Calculated properties

TaHfVC2 [R3m, No. 160] by GGA-PBE (remark: doubtful) → density of states within about 0.4 eV of the Fermi level 0.396 states/eV per atom